Computed values

| formula | symmetry | system | method | remark | result |
|---|---|---|---|---|---|
| (001)-oriented ferroelectric PbTiO3 film (P4mm) sandwiched between short-circuited nickel-terminated NiAl(001) electrodes | - | 16 cation planes thick, ending in TiO2 below and PbO above, CsCl-type NiAl strained to fit the film, abrupt single-domain model, polarized away from the top interface, planes counted from the interface that the polarization points away from | r2SCAN+rVV10 | not checked against measurements | density of states at the Fermi level in cation plane 13 0.0038 per eV per cation; density of states at the Fermi level in cation plane 14 0.44 per eV per cation; density of states at the Fermi level in cation plane 15 0.012 per eV per cation; density of states at the Fermi level in cation plane 16 0.30 per eV per cation |
| reactant complex of the gas-phase oxidative addition Ru(C2H5)Cp(CO) + HF → RuH(C2H5)CpF(CO) | - | singlet state | ωB97X-D3(BJ) | - | F-H distance (bond that the reaction breaks) 0.95 Å; F-H Mayer bond order (bond that the reaction breaks) 0.89; Ru-F distance (bond that the reaction forms) 3.33 Å; Ru-F Mayer bond order (bond that the reaction forms) 0.00; Ru-H distance (bond that the reaction forms) 2.40 Å; Ru-H Mayer bond order (bond that the reaction forms) 0.05 |
| solid Y(C15H26NSi)(C4H14NSi2)2 (C15H26NSi has SMILES Cc1c(C)c(C)[c-]([Si](C)(C)N2CCCC2)c1C, C4H14NSi2 has SMILES C[SiH](C)[N-][SiH](C)C) | - | molecular crystal, space group P21/c, 4 formula units per primitive cell | PBE0-D4//rev-vdW-DF2 | the same calculation in rev-vdW-DF2 missed its lab check on differences between like compounds | static sublimation energy (no vibrations) 144.3 kJ/mol; sublimation enthalpy at 298 K (estimated as the static energy minus 2RT) 139.3 kJ/mol; D4 dispersion part of the static sublimation energy 168.2 kJ/mol |
| Na_1 on Ti(0001) | - | - | r2SCAN+rVV10 | this method missed its lab check on barriers; a barrier under about 0.01 eV isn't resolved | hopping diffusion barrier in the easiest direction 0.006 eV |
| bixbyite indium oxide | - | point defect Cd_In, In sublattice position coordinated by 6 O atoms, mean separation 2.19 Å, total spin magnetization 2 μB (charge state +1), 1 μB (charge state 0) | r2SCAN | the same atoms are lower as another defect; the host itself traps this carrier about as well; this method missed its lab check | transition level above valence band (+1/0) 0.01 eV; transition level below conduction band (+1/0) 1.66 eV |
| amorphous oxide of In and Ga in the atomic ratio 3:1 | - | In atom (neighbours O at 2.10, 2.17, 2.17, 2.23 and 2.23 Å; H at 1.92 Å; nearest metal In at 3.15 Å; 1.92 Å from the defect) at an O vacancy holding one H (charge +1; as H on metal; the missing O was bonded to 3 In and 1 Ga; nearest metals In at 2.1 Å, Ga at 2.2 Å, In at 2.2 Å, In at 2.5 Å and In at 3.4 Å) | r2SCAN ΔSCF | not checked against measurements; a learned potential made the glass; without the cell's charged background, about 0.2 eV higher per unit of positive charge | core-level In 3d binding-energy shift (relative to its element's mean in the defect-free film) -0.09 eV |
| unsupported 8-cation-layer (001) slab cleaved from ferroelectric o-Hf0.5Zr0.5O2 (Pca21) | - | polarization along c, alternating Hf and Zr planes, 1×2 supercell, 1 O²⁻ moved from the negative to the positive surface per 53 Å² cell | r2SCAN+rVV10 | not checked against measurements | surface stress along the cell's 5.04 Å edge (positive if tensile) 0.25 N/m; surface stress perpendicular to the cell's 5.04 Å edge (positive if tensile) 1.90 N/m; magnitude of the shear surface stress along the cell's 5.04 Å edge 0.45 N/m |
| dissociation of adsorbed HCOOH into adsorbed CHOH and O on the Ir(111) surface precovered with 1.9 MeCp ligands per nm² | - | lateral cell area: 1.61 nm² | RPBE//rev-vdW-DF2 | the reactant is unbound in this method, so this means little | activation barrier from the adsorbed reactant 0.93 eV |
| Al vacancy near the interface of SiO2 on the polar faces of Al0.25Ga0.75N | - | depth 5.8 Å into Al0.25Ga0.75N from interface 1 (metal-face Al0.25Ga0.75N(0001)/SiO2 interface), bonded to 4 N | HSE06 | one site in one model; a metastable level; the defect moves or rebonds away from this site; not converged with the cell's size; a broken-symmetry spin state; this method missed its lab check | transition level above valence band of Al0.25Ga0.75N (+2/+1) 1.45 eV; transition level below conduction band of Al0.25Ga0.75N (+2/+1) 2.27 eV; transition level above valence band of amorphous SiO2 (+2/+1) 2.34 eV; transition level below conduction band of amorphous SiO2 (+2/+1) 5.13 eV |
| a (110) superlattice of perovskite CaTiO3 and CaZrO3 | - | 1 and 1 cation planes in turn, stress-free, space group P21/c, pseudocubic axes a ≤ b, single domain at 0 K and fixed strain | r2SCAN+rVV10 with PBEsol's Born charges and ε∞ | this method missed its lab check; r2SCAN+rVV10 overestimates undoped CaTiO3's permittivity | permittivity between fields of ±1 MV/cm (normal to the layers) 36.7; polarization induced by 1 MV/cm (normal to the layers) 3.16 μC/cm²; energy density stored at 1 MV/cm (normal to the layers) 1.58 J/cm³ |
| amorphous SiO2 with 4.1 OH per nm² | - | band of the O-H stretch of OH bonded to Si (one mode per cell) at the reacting site after the step O-H* + (O)2Hf(C5H5)(NMe2)* → (O)3Hf(C5H5)* + HNMe2 (earlier: HfCp(NMe2)3 binds at O-H and loses NMe2 as HNMe2, then the grafted group loses NMe2 as HNMe2 to another O-H), 1.5 nm² cell | PBEsol | not checked against measurements; one small patch, and a learned potential made the glass; the product may have lower forms; rough, from few k-points | infrared intensity (per cell, summed over both in-plane directions) 180 km/mol |
| amorphous oxide of In and Zn in the atomic ratio 1:2 | - | Zn atom (bonded to 4 O at 1.93 to 2.09 Å) (the lower in coupling of 2 such), melt-quench model no. 4, without defects | r2SCAN | such values missed their lab check; a learned potential made the glass; the sign means little, as η is near 1 | quadrupole coupling C_Q of ⁶⁷Zn -21.7 MHz; field-gradient asymmetry η 0.98 |
| alpha-quartz germanium dioxide | No. 152 | Y_Ge-N_O pair, charge +1, spin 1/2, about C1 symmetry, nucleus: N with 1 O at 1.33 Å, 1 Ge at 1.89 Å and 1 Y at 2.37 Å, part of the defect and with the most spin | HSE06 | a lower, rearranged state exists | principal ¹⁴N hyperfine value (smallest in size) -5.57 MHz; principal ¹⁴N hyperfine value (middle in size) -8.31 MHz; principal ¹⁴N hyperfine value (largest in size) 99.8 MHz; core-polarization part of the isotropic ¹⁴N hyperfine coupling -35.4 MHz |
| a bilayer of α-In2Se3-type In2S3 (fourfold side up) on α-In2Se3-type In2S3 (fourfold side down) sliding from AbBcA BaCcB to AbBcA CbAaC stacking | - | at +4% biaxial strain, sites lettered from the bottom, anions in capitals | optB86b-vdW | not checked against measurements; this method probably binds layers somewhat too strongly | interlayer binding energy 20.40 meV/Å² |
| Au₁ on 3% biaxially strained (tensile) monolayer WS2 | - | - | r2SCAN+rVV10 | this method missed its lab check on metal adatoms | adsorption energy from the free atom (negative if bound) -0.974 eV |
| initially clean Ta(110) after adsorption of 4.3 Cl atoms per nm² | - | reaction Cl(g) → Cl(surface), A = 0.92 nm² per surface cell | RPBE//r2SCAN+rVV10 | r2SCAN+rVV10 missed its lab check | mean reaction energy (from zero up to this coverage) -4.17 eV |
| non-crystalline Al2O3 layer over a non-crystalline InGaZnO4 underlayer | - | O atom (bonded to 4 Al at 1.77 to 2.11 Å; 4.1 Å from the defect's centre; 4.5 Å into the amorphous Al2O3 from the interface) at an O vacancy (charge +2; 0.4 Å into the amorphous Al2O3 from the interface) in a stack | HSE06 ΔSCF | atoms' shifts narrowly missed their lab check; one small model of the interface; includes a wider rearrangement of the stack; an unsure alignment; atoms move off their sites | core-level O 1s binding-energy shift (relative to the mean line inside the amorphous Al2O3 without the defect) 0.83 eV |
| Si(100)-(2×1) with a monolayer of hydrogen (one H on every dimerized Si) | - | reaction Si-H* + BCl3 → Si-Cl* + BHCl2 (ligand's swap with surface hydrogen), lateral cell size 1.18 nm² | HSE06-D3(BJ)//r2SCAN+rVV10 | its k-points omit Γ, so the gap may be too wide | calculated gap of the thin slab with its surface states (before the step) 2.12 eV; highest occupied level of the slab (before the step, relative to vacuum) -5.50 eV; lowest unoccupied level of the slab (before the step, relative to vacuum) -3.38 eV; calculated gap of the thin slab with its surface states (at the transition state) 2.00 eV; calculated gap of the thin slab with its surface states (after the step, with any gaseous product gone) 2.10 eV; highest occupied level of the slab (after the step, with any gaseous product gone, relative to vacuum) -5.72 eV |
| 4H-SiC | P63mc | O on C's site next to Ti on Si's site, 4H polytype, charge +1, spin 1/2, on the hexagonal site of C and the quasi-cubic site of Si, about Cs symmetry, nucleus: C with 3 Si at 1.85 to 1.86 Å and 1 Ti at 2.14 Å, 2.14 Å from the atom with the most spin | r2SCAN on HSE06 geometries | - | net spin on the atom (in its Voronoi cell) 0.014 electrons |
| Ta4PdCo2Se12 | No. 12 | r²SCAN meta-GGA geometry, axes labelled c, a, b from longest to shortest | r2SCAN + Boltzmann transport with a constant mean free path | this method missed its lab check; without dispersion, so weakly bound layers or chains may lie too far apart; its Fermi surface is small, so slight doping could change this greatly; may not be converged; the bands' parts of the mean Hall coefficient nearly cancel, so unequal scattering could change even its sign; so anisotropic that a polycrystal's value can lie far from the mean; numerically unsure, as it hardly conducts in one direction | apparent carrier density from the size of the mean Hall coefficient at 295 K 0.0755 ×10²² cm⁻³ |
| m-hafnium oxide | - | point defect Sr_Hf, charge -1, spin 1/2, about C1 symmetry, nucleus: Hf with 7 O at 2.02 to 2.43 Å, 2.02 Å from the atom with the most spin | DD-PBE0 on HSE06 geometries | this charge is never the stable one; the isotropic part lacks core polarization | isotropic ¹⁷⁷Hf hyperfine coupling a -23.5 MHz; axial ¹⁷⁷Hf hyperfine coupling b (A∥ = a + 2b) -0.88 MHz |
| an O vacancy with added NH near the interface of amorphous La2O3 on amorphous SiO2 | - | 0.5 Å into the amorphous La2O3 from interface 1 | r2SCAN | one site in one model; a metastable level in HSE06; the glass itself may hold the carrier; the same calculation in HSE06 missed its lab check | transition level above valence band of amorphous La2O3 (+1/0) 0.41 eV |
| surface-fluorinated wurtzite ZnO(10-10), θ(F) = 11.9 nm⁻² | - | ligand transfer F* + BF2Cl → Cl* + BF3, which hands Cl to a top Zn atom (originally bonded to 4 F and 1 O), A = 1.34 nm² per surface cell | ωB97M-V//r2SCAN+rVV10 | r2SCAN+rVV10 missed its lab check on barriers; no saddle was found; the barrier from the intact adsorbed state is unknown; the surface is metastable, as it has a lower form | overall barrier (largest rise from any state to a later one, desorption included) 0.86 eV |
| amorphous mixed oxide of indium, gallium and zinc in the atomic proportions 5:1:3 | - | O atom (bonded to 2 In and 1 Ga; 3.24 Å from the defect) at an O vacancy with one H 3.0 Å away (charge -1; as H on metal; the missing O was bonded to 1 Ga and 2 Zn; the metals nearest to the vacant site are Ga at 1.6 Å, Zn at 1.7 Å, Zn at 2.0 Å, Zn at 3.0 Å and Zn at 3.2 Å) | r2SCAN | such values missed their lab check; a learned potential made the glass; it may ionize in a larger cell; metals trap two of the electrons, and in HSE06 such forms are almost never as stable as charge +1; the sign means little, as η is near 1 | quadrupole coupling C_Q of ¹⁷O -4.50 MHz; field-gradient asymmetry η 0.90 |
| amorphous oxide of Ga and Zn in the atomic ratio 1:1 | - | Zn atom (bonded to 4 O; 3.19 Å from the defect) at interstitial H (charge -1; as H on metal; nearest metals Zn at 1.6 Å, Zn at 2.0 Å, Zn at 3.2 Å, Ga at 3.2 Å and Zn at 3.5 Å) | LAK on r2SCAN geometries | such values missed their lab check; a learned potential made the glass; usually not the lowest form at this charge; the sign means little, as η is near 1 | quadrupole coupling C_Q of ⁶⁷Zn 16.6 MHz |
| P21/c monoclinic phase of Hf0.5Zr0.5O2 with Cr dopants at 18.8% of cation sites and charge-neutralizing O vacancies at 4.69% of sites | - | stress-free, Hf13Zr13Cr6O61 SQS supercell, one configuration | PBEsol | not checked against measurements | energy relative to the polar Pca21 phase -36.8 meV per formula unit |
| gas-phase ligand exchange Ir(hfac)(CO)2 + Si2H6 → IrH(CO)2 + CF3C(O)CHC(CF3)OSiH2SiH3 | - | hfac: hexafluoroacetylacetonate | PW6B95-D3(BJ)//ωB97X-D3(BJ) | not checked against measurements | reaction enthalpy at 298 K 141.7 kJ/mol |
| wurtzite GaN | P63mc | Al on Ga's site next to interstitial Be, charge +2, Cs symmetry, local vibrational mode: the 2nd highest of 10 found about its light atoms | PBEsol at r2SCAN's lattice | further local modes may be missing | harmonic wavenumber 809 cm-1 |
| adsorbate-free Al(111) | - | band of the C-C stretch of CH bonded to two C (mixed with the bend of CH bonded to two C; the highest in wavenumber of 4 such; one mode per cell) at the reacting site after the step RuCp2 → Ru(C5H5)* + C5H5*, A_cell = 1.1 nm² | r2SCAN+rVV10 | not checked against measurements; the product may have lower forms | infrared intensity (per cell, field normal to the surface) 0.0 km/mol |
| zircon-type hafnium silicate | - | Y_Hf-Al_Si pair, charge -1, spin 1/2, about Cs symmetry, nucleus: Hf with 8 O at 2.02 to 2.30 Å, 4.47 Å from the atom with the most spin | r2SCAN on HSE06 geometries | - | net spin on the atom (in its Voronoi cell) -0.001 electrons |
| wurtzite AlN | P63mc | vacancy of N next to interstitial H, charge -2, Cs symmetry | HSE06 at r2SCAN's lattice | - | mean distance from H to 2 Al neighbours (for the defect's H) 1.628 Å |
| amorphous Ga-Zn oxide (Ga:Zn = 2:1) | - | O atom (bonded to 2 Ga and 1 Zn; 3.18 Å from the defect) at interstitial H (charge -1; as H on metal; nearest metals Ga at 1.5 Å, Ga at 2.6 Å, Ga at 2.8 Å, Ga at 3.1 Å and Zn at 3.1 Å) | r2SCAN | not checked against measurements; a learned potential made the glass; usually not the lowest form at this charge; includes a lasting rearrangement of the glass; without the cell's charged background, about 0.2 eV higher per unit of positive charge; with the core hole its sign may differ | initial-state O 1s binding-energy shift (relative to its element's mean in the defect-free film) 0.01 eV; initial-state O 1s binding-energy shift (relative to the same atom without the defect) -0.14 eV |